First-principles data

A neutral S monovacancy in ε-indium sulfide (30-atom supercell) was studied in HSE06@PBE (remark: doubtful), where its calculated widest band gap in the vicinity of the Fermi level equals 1.328 eV and its calculated energy of the lowest unoccupied state relative to the highest occupied state equals 1.328 eV. As measured, undoped In2S3 (β, I41/amd) has a band gap of 2.1 eV (indirect).
A (110)-oriented surface of half-Heusler TiNiSi (3.9 Å thick film) was studied in DFT (PBEsol), where its valence band maximum below the vacuum level equals 4.18 eV.